Task: estimate the r2SCAN+rVV10 result for orthorhombic K2TlBi2 [Pnma].
Answer: enthalpy of formation -0.4 eV per atom

Task: estimate the r2SCAN result for trigonal TlP [P3121].
Answer: enthalpy of formation 0.1 eV per atom

Q: What does r2SCAN+rVV10 give for tetragonal NaZn2Bi2 [I4/mmm]?
A: The enthalpy of formation is -0.1 eV per atom.

Task: estimate the r2SCAN result for cubic ScHf3BN3 [Pm-3m].
Answer: enthalpy of formation -1.8 eV per atom

Task: estimate the r2SCAN+rVV10 result for CsTlBr2 [Amm2].
Answer: enthalpy of formation -1.5 eV per atom

Q: What does r2SCAN+rVV10 give for hexagonal Sb2Se3 [P63mc]?
A: The enthalpy of formation is -0.1 eV per atom.
As measured, Sb2Se3 (orthorhombic, Pnma) has a formation enthalpy of -127 kJ/mol.

Task: estimate the r2SCAN result for triclinic SnGe2O5 [P-1].
Answer: enthalpy of formation -1.6 eV per atom

Task: estimate the r2SCAN+rVV10 result for orthorhombic CsZnPS4 [I222].
Answer: enthalpy of formation -0.9 eV per atom

Q: What does r2SCAN+rVV10 give for hexagonal Ba4HgSn6 [P-6m2]?
A: The enthalpy of formation is -0.7 eV per atom.

Q: What does r2SCAN+rVV10 give for hexagonal RaLaAgCl6 [P-6]?
A: The enthalpy of formation is -2.4 eV per atom.

Task: estimate the r2SCAN result for FeIr4 [I4/mmm].
Answer: enthalpy of formation 0.0 eV per atom

Task: estimate the r2SCAN result for hexagonal Ru5B7 [P-6m2].
Answer: enthalpy of formation -0.4 eV per atom